Calculated properties

At the rev-vdW-DF2 level, C₂H₄ adsorbed on the ZrAl₃(110) surface, D0₂₃ structure, Al-terminated (remark: this method missed its lab check on binding energies) shows a Gibbs free energy change on adsorption (harmonic) at 200 °C and 10 Pa of 0.18 eV, a Gibbs free energy change on adsorption (harmonic) at 300 °C and 10 Pa of 0.43 eV and a Gibbs free energy change on adsorption (harmonic) at 400 °C and 10 Pa of 0.67 eV.
At the HSE06 ΔSCF on r2SCAN geometries level, an O atom (neighbours Ga at 1.92 Å (which has 4 O), Zn at 1.95 Å (4 O), Ga at 2.00 Å (5 O), Ga at 2.01 Å (4 O); 2.87 Å from the defect) at an O vacancy (charge 0; the missing O was bonded to 2 Ga; nearest metals Ga at 1.7 Å, Ga at 1.7 Å, Zn at 2.7 Å, Ga at 2.9 Å and Zn at 3.1 Å) in a-InGaZnO (In:Ga:Zn = 1:4:1) (remark: not checked against measurements; a learned potential made the glass) shows an O 1s binding energy relative to the average for oxygen in the defect-free film of 0.58 eV.
According to ωB97M-V/SMD//B3LYP-D4, neutral aqueous hydrolysis of GeH₂(SiH₃)–SiH₃ (a cluster mimicking SiGe) at the Ge–Si bond (direct reaction in pure water with no adduct, 2 more waters included explicitly, alternative to the lowest route found) (remark: this method missed its lab check; ωB97M-V's barriers for Ge and SiGe are far above those from measured etch rates) has a ΔG‡ at 25 °C (maximum rise in G from the reactants or any prior minimum) of 211.6 kJ/mol.
According to HSE06 on r2SCAN geometries, an ordered alloy with Ge on 1 of 8 In sites in InP in F-43m (neutral In7GeP8 cell of symmetry F-43m, in shear on (111) along [11-2], other stresses relaxed) (remark: on a coarse k-mesh that may miss the band edges) has a bandgap between the highest occupied and lowest unoccupied states at the maximum of the r2SCAN stress–strain curve (zero if the guest species contributes free carriers) of 0.00 eV.
According to r2SCAN-D4//ωB97X-D3(BJ), gaseous SbO2 (name: antimony dioxide) (remark: not checked against measurements; this method's vertical and adiabatic electronic energies are in an impossible order, so at least one is poor) has an electron affinity E(optimized neutral) − E(optimized anion) of 3.38 eV and an anion vertical detachment energy of 3.27 eV.
At the HSE06 hybrid DFT level, Sc on C's site in C in Fd-3m (net spin 0 μB at charge +1 and 1 μB at charge 0) (remark: the spin is unsure; may be a broken-symmetry spin state; such values missed their lab check) shows a PL FWHM (0 K, electron capture, initial charge +1) of 0.14 eV and an emission linewidth at 0 K for hole capture by the 0 charge state of 0.15 eV.
According to r2SCAN+rVV10, a shorted capacitor of polar (Pca21) Hf0.5Zr0.5O2 (111) between Pt(111) electrodes (6 cation planes thick, ordered alloy, fcc Pt strained to fit the film, abrupt single-domain model, polarization counted from cubic fluorite, with W in place of all the outermost cations and 1 O added for each outermost cation at its top interface, polarized toward the top interface, planes counted from the interface that the polarization points away from) (remark: not checked against measurements; an electrode reconstructed; the film became distorted at an interface) has a DOS(EF) of cation plane 1 of 0.029 per eV per cation, a DOS(EF) of cation plane 2 of 0.0018 per eV per cation, a DOS(EF) of cation plane 3 of 9.9e-05 per eV per cation, a DOS(EF) of cation plane 4 of 0.00017 per eV per cation, a DOS(EF) of cation plane 5 of 0.0025 per eV per cation and a DOS(EF) of cation plane 6 of 0.084 per eV per cation.
At the LAK on r2SCAN geometries level, an O atom (bonded to 4 Zn; 3.29 Å from the defect) at an O vacancy holding one H (charge -1; as H on metal; the missing O was bonded to 2 In and 2 Zn; nearest metals Zn at 1.9 Å, In at 2.1 Å, In at 2.3 Å, Zn at 2.7 Å and Zn at 3.2 Å) in In-Zn-O in the amorphous phase (In:Zn at. ratio 1:2) (remark: such values missed their lab check; a learned potential made the glass; it may ionize in a larger cell; metals trap two of the electrons, and in HSE06 such forms are almost never as stable as charge +1) shows a ¹⁷O C_Q of 1.77 MHz.
According to B3LYP-D4/C-PCM, Si-O bond rupture in the Si(CF₃)(OH)₂-OSiH₃ model cluster by OH⁻(aq), representing a low-k film or a silane monolayer (3 additional explicit water molecules, 1 M etchant, associative mechanism) (remark: this method missed its lab check) has a free-energy increase ΔG at 25 °C between the two states identified by ωB97M-V as setting the barrier of 62.0 kJ/mol.
At the r2SCAN+rVV10 level, Cd-substituted wurtzite ZnS (16.7% cation-site substitution) (unstressed, disorder represented by a single Zn₄₀Cd₈S₄₈ quasirandom cell) shows a CN_eff(Zn) of 4.0, a mean bond length around Zn of 2.333 Å, a CN_eff(Cd) of 4.0, a mean bond length around Cd of 2.504 Å, a CN_eff(S) of 3.9 and a mean bond length around S of 2.353 Å.
At the r2SCAN on HSE06 geometries level, Au on Ga's site in wurtzite GaN in P63mc (charge 0, spin 1, about Cs symmetry, nucleus: Au with 4 N at 2.12 to 2.20 Å, part of the defect and with the most spin) (remark: the ground state is unsure) shows an atomic spin population (Voronoi partitioning) of 0.614 electrons.
At the r2SCAN+rVV10 level, a slab model of the orthorhombic Pca21 ZrO₂ (101) surface (free-standing, 4 cation layers) (P ∥ c, F⁻(ads) on the P+ face and substitutional F_O on the P− face, 1 of each per 37 Å² cell) (remark: not checked against measurements; the bare film is only metastable) shows a reaction energy per pair of surface charges added to the bare film, consuming HF and releasing H₂O (negative = favorable) of -3.484 eV and a change in ionization potential relative to the bare film (from the bulk VBM, averaged over both surfaces) of 1.17 eV.
At the DD-PBE0 on HSE06 geometries level, Hg on Mg's site in MgO in Fm-3m (charge +1, spin 1/2, about D4h symmetry, nucleus: Mg with 6 O at 2.06 to 2.14 Å, 3.03 Å from the atom with the most spin, mean of 4 alike) shows an e²qQ/h for ²⁵Mg of 1.92 MHz and an atomic spin population (Voronoi partitioning) of -0.004 electrons.
According to rev-vdW-DF2, the reaction Ni(acac)2* → Ni(acac)* + acac* on Al/Ni-terminated NiAl(110) precovered with 7.3 CH3 per nm² (1.64 nm² cell, acac: acetylacetonate) (remark: this method missed its lab check on clean surfaces' barriers; the layer rearranges into a higher form than its reference, and a lower one may exist; getting through the layer probably has a higher barrier; DFT didn't follow the whole path) has an activation energy (Ea) relative to the adsorbed reactant state of 0.38 eV and a TS energy vs. gas-phase reactant of -0.50 eV.
At the binary-encounter-Bethe (BEB) theory on G0W0 levels//ωB97X-D3(BJ) level, gaseous MoF5(NH2) (name: amidopentafluoromolybdenum) (remark: not checked against measurements) shows an electron-impact TICS at 12 eV of 0.000570 Å², an electron-impact TICS at 15 eV of 0.247 Å², an electron-impact TICS at 20 eV of 2.13 Å², an electron-impact TICS at 30 eV of 6.00 Å², an electron-impact TICS at 50 eV of 10.1 Å² and an electron-impact TICS at 70 eV of 11.8 Å².
At the HSE06 hybrid DFT level, an O vacancy with added 2 H near the interface of amorphous HfO2 on amorphous SiO2 (5.5 Å into the amorphous HfO2 from interface 1) (remark: one site in one model; shallow levels aren't counted; the passivant doesn't stay bonded at the defect) shows a stable defect charge at EF − EV = 0, with EV that of a-HfO₂ of 4 e and an equilibrium defect charge in the n-type limit, EF = EC of amorphous HfO₂ of 0.00 e.
According to rev-vdW-DF2, Hf(MeCp) adsorbed on Si-terminated HfSi(210) (axes b < c < a) has an adsorbate net charge from Bader charge analysis of 0.55 e, a work function change upon adsorption at one adsorbate per 1.07 nm² of -0.72 eV and a highest harmonic vibrational frequency of the adsorbate of 3144 cm^-1.
At the r2SCAN meta-GGA level, a Zn atom (bonded to 4 O; 2.36 Å from the defect) at interstitial H (charge +1; as a hydroxyl; nearest metals Zn at 2.4 Å, In at 2.8 Å, In at 2.8 Å, In at 2.9 Å and In at 3.2 Å) in In-Zn-O in the amorphous phase (In:Zn at. ratio 2:1) (remark: such values missed their lab check; a learned potential made the glass) shows a ⁶⁷Zn quadrupole coupling constant (C_Q) of 26.0 MHz and a η (EFG) of 0.65.
According to r2SCAN meta-GGA, a lanthanum-on-gold substitution in cubic purple gold in Fm3̄m has a QTAIM atomic charge q(La) of 1.39 e, a magnetic moment on the La atom of 0 Bohr magnetons, a relaxation volume of 10.8 Å³, a d_min(La-Au) of 3.01 Å and a d_min(La-Al) of 3.14 Å.
At the r2SCAN+rVV10 level, the etch step *Pd + *Cl → PdCl(g) (the Pd is an adatom, and takes Cl from the terrace) on (111) surface of palladium carrying 1.0 Cl per nm² on the terrace (in-plane supercell area: 1.05 nm2) (remark: r2SCAN+rVV10's magnetism here may be an artefact; the open-shell product is less sure) shows a ZPE(separated products) − ZPE(reactants) of -0.03 eV.
At the B3LYP-D4/C-PCM level, Int-1 of aqueous In–O bond breaking in the In₂O₃ model cluster In(OH)₂(H₂O)–OIn(OH)₂(H₂O) by HF plus H₃O⁺ (3 further explicit waters, etchant at 1 mol/L, its parts already together, a path on which the metal first binds the new group; at this point: with the bond whole and a new group other than water on the metal) (remark: a structure keeps a stray imaginary mode) shows an internuclear distance of the scissile In–O bond to the leaving group of 2.150 Å, a new In–F bond length of 2.063 Å and an angle of the new bond relative to the bond to the leaving group of 168 °.
According to rev-vdW-DF2, an adsorbed B atom on NbSi₂(101̄2) with Si termination (1.0 boron atoms per square nanometre, energetically most favourable site) has a largest shift in a host atom's position of 0.37 Å and a lattice distortion energy of the host of 0.88 eV.
According to r2SCAN meta-GGA, an aluminum-on-silicon substitution complexed with a boron-on-silicon substitution in 3C-silicon carbide (most stable configuration of each charge state) (remark: not checked against measurements) has an acceptor ionization energy (0/-) of 0.28 eV, a pressure coefficient of the energy separation from the VBM up to the (0/-1) level of -6 meV/GPa and a pressure coefficient of the (0/-1) transition level relative to the conduction band, as depth below the CBM of 3 meV/GPa.
At the r2SCAN+rVV10 level, a free-standing (101) film of 6 cation layers cut from tetragonal (P42/nmc) ZrO2 (indexed on a 3.6 × 3.6 × 5.2 Å cell, with 2 H2O taken up on each face, doped with 2 La for Zr and 1 O vacancy per 45 Å² cell, dopants in the middle layers) (remark: not checked against measurements; sensitive to the arrangement of H) shows an absolute change on doping in the vacuum-level difference between the two faces of 0.19 eV.
At the HSE06-D3(BJ) on r2SCAN+rVV10 geometries level, one S atom on free-standing monolayer h-BN with a six-atom hole (one ring) (remark: barely checked against measurements) shows a binding energy at the most stable site (relative to the free atom, positive if bound) of 5.99 eV and a lowest-energy-site energy relative to adsorption on the pristine layer of -5.21 eV.
According to DFT (PBEsol), substitutional Al on the Ta site at the 1/2⟨111⟩ 71° mixed dislocation in cubic tantalum metal in Im3̄m (b = 1/2⟨111⟩, line direction ⟨111⟩, slip plane (110), defect spacing of 8.5 Å along the line) (remark: the same calculation in r2SCAN missed its lab check) has an Eb to the dislocation, positive if attractive of 0.55 eV.
At the r2SCAN meta-GGA level, an O atom (bonded to 1 In and 2 Ga; 2.71 Å from the defect) at an O vacancy (charge 0; the missing O was bonded to 2 In, 1 Ga and 1 Zn; nearest metals In at 1.8 Å, Zn at 1.9 Å, In at 2.3 Å, Zn at 3.2 Å and Ga at 3.2 Å) in amorphous In-Ga-Zn oxide (In:Ga:Zn = 1:3:2) (remark: not checked against measurements; a learned potential made the glass; includes a lasting rearrangement of the glass; with the core hole its sign may differ) shows an initial-state O 1s binding energy relative to the average for oxygen in the defect-free film of 0.60 eV and an initial-state oxygen 1s core-electron binding energy minus that of the same atom without the defect of 0.39 eV.
At the r2SCAN molecular dynamics level, one impact of a neutral 50 eV Ar atom on F-passivated 2×1 Si(100) surface with each dimer atom capped by a single F (incident along the surface normal, on a trajectory passing 1.28 Å from the F atom 1.5 Å above the top and 1.26 Å from the Si atom at the top, substrate at 0 K) (remark: one trajectory, not a mean) shows a maximum depth d_max of Ar below the topmost host atom (negative above it) of 1.83 Å, a projectile–F distance of closest approach of 1.63 Å, a projectile–Si distance of closest approach of 1.55 Å, a max. recoil KE of any Si slab atom of 12.17 eV and a max. recoil KE of any F slab atom of 8.57 eV.
According to r2SCAN meta-GGA, an In atom (with a share of the trapped electrons; neighbours O at 2.11, 2.16, 2.36, 2.38 and 2.50 Å; nearest metal In at 2.90 Å; 2.1 Å from the defect) at an O vacancy (charge 0; the missing O was bonded to 3 In; nearest metals In at 1.7 Å, In at 2.1 Å, In at 2.5 Å, In at 3.1 Å and In at 3.1 Å) in a-InGaZnO (In:Ga:Zn = 4:1:1) (remark: a learned potential made the glass; it may ionize in a larger cell) has a gain ΔNs in sphere-integrated s-state occupation, referenced to the same atom in the defect-free system of 0.10.
At the rev-vdW-DF2 level, the band of the bend of CH bonded to two C and Ir (mixed with the C-C stretch of CH bonded to two C and Ir; bend of CH bonded to two C and Pt; the 4th highest in wavenumber of 6 such; one mode per cell) at the reacting site after the step Pt(MeCp)Me3 → Pt(MeCp)Me2* + Me* on uncovered (111) face of iridium (slab model with a cell area of 1.0 nm²) (remark: such values missed their lab check in r2SCAN+rVV10; other bonds also changed, which the equation doesn't show; the product may have lower forms) shows a harm. freq. of 920 cm^-1.
At the rev-vdW-DF2 level, the band of the Hf-O stretch of OH bonded to Hf (one mode per cell) at the reacting site before the step O-H* + O-Hf(OH)3* → (O)2Hf(OH)2* + H2O (earlier: HfCl4 binds at O-H and loses Cl as HCl, then H2O replaces the grafted group's Cl with OH, releasing HCl (three times)) on hydroxylated m-HfO₂(1̄11) with 2.3 terminal and 2.3 bridging OH groups per nm² (slab model with a cell area of 1.3 nm²) (remark: such values missed their lab check in r2SCAN+rVV10) shows a harm. freq. of 688 cm^-1.
At the r2SCAN+rVV10 level, Sc on Ge's site in Ge4Se3S in P-1 (an ordered alloy, on the 2i site with 1 S + 2 Se neighbours at a mean 2.53 Å) shows a Q_Bader(Sc), q = +1 of 1.79 e.